Computed values

[HSEsol] Ag1 Cu1 Sn1 Te3 (P21/m), neutral H interstitial, 24-atom cell: average DOS within approximately ±0.4 eV of the Fermi level = 0.302 states/eV per atom
[r²SCAN+D3(BJ)-ATM] C5 Nb1 Ta2 Ti2 (R-3m), W substitutional on Ti, 1 in 8: average DOS within approximately ±0.4 eV of the Fermi level = 0.298 states/eV per atom
[HSEsol] Si1 Sn1 (P2/m), neutral antisite Si on the Sn sublattice (next to 4 Sn), 24-atom cell: average DOS within approximately ±0.4 eV of the Fermi level = 0.070 states/eV per atom
[HSE] Al3 Pt2 (P-3m1), vanadium substitutional on Pt, 1 in 18: average DOS within approximately ±0.4 eV of the Fermi level = 0.185 states/eV per atom, spin polarization near EF = 7.50 %, M_tot per cell = 3.993 μB, largest on-site spin moment = 2.831 μB
[BEEF-vdW] Ga2 Si1 Ta5 (Fmmm), neutral Si vacancy, 32-atom cell: average DOS within approximately ±0.4 eV of the Fermi level = 0.555 states/eV per atom
[TM] Cu2 Ga3 Zr2 (P21/m), neutral antisite Ga on the Zr sublattice (9-fold site), 28-atom cell: average DOS within approximately ±0.4 eV of the Fermi level = 0.400 states/eV per atom
[r²SCAN+D3(BJ)-ATM] pentatitanium trisilicide (P63/mcm), Re substitutional on Si, 1 in 12: average DOS within approximately ±0.4 eV of the Fermi level = 0.712 states/eV per atom
[HSE] Hf1 O8 Ti1 W2 (Imm2), neutral W vacancy (site 1 of 2), 36-atom cell: average DOS within approximately ±0.4 eV of the Fermi level = 0.201 states/eV per atom
[r²SCAN+rVV10] Co3 Pd1 Ti4 (R-3m), neutral Co vacancy (14-fold site), 32-atom cell (remark: doubtful): average DOS within approximately ±0.4 eV of the Fermi level = 0.819 states/eV per atom, spin polarization near EF = 20.14 %, M_tot per cell = 9.28 μB, largest on-site spin moment = 1.520 μB
[LDA] Ag4 Bi1 Sn1 (F-43m), neutral Sn vacancy, 24-atom cell: average DOS within approximately ±0.4 eV of the Fermi level = 0.356 states/eV per atom
[r²SCAN] Ga1 Hf1 Ni1 (P-62m): average DOS within approximately ±0.4 eV of the Fermi level = 0.350 states/eV per atom
[HSE] Ca2 Ga2 Sr1 Zn2 (R-3m), neutral native Ga interstitial, 28-atom cell: average DOS within approximately ±0.4 eV of the Fermi level = 0.292 states/eV per atom